Crystal & Space group & System & Method & Result \\
\hline
NbMo intermetallic & Cmmm, no. 65 & -1% (001) biaxial strain & LDA & distance from Nb to its farthest first-shell neighbor 2.748 Å; perpendicular strain ε_⊥ along the (001) normal 0.994 % \\
Pb3HfNb2O9 & Cmmm & - & r²SCAN & distance from Nb to its farthest first-shell neighbor 2.045 Å \\